According to r²SCAN+SOC, Ag substituting for Cu in AuCu3 (P63/mmc) (1 in 18) (remark: doubtful: it includes the strain energy of another functional's geometry) has an energy of substitution of 0.38 eV. At the HSE level, indium substituting for zinc (In$_\text{Zn}$) in stannite copper zinc germanium sulfide (No. 121) (1 of 5 replaced) (remark: doubtful: it includes the strain energy of another functional's geometry) shows an energy of substitution of 1.90 eV. According to GGA-PBEsol, bismuth substituting for cadmium (Bi$_\text{Cd}$) (site 1 of 2) in monoclinic CdZnS$_2$ (No. 8) (1 of 8 replaced) has an energy of substitution of 2.31 eV. At the HSE level, scandium substituting for indium (Sc$_\text{In}$) in zinc blende indium antimonide (1 of 16 replaced) (remark: doubtful: it includes the strain energy of another functional's geometry) shows an energy of substitution of -0.59 eV.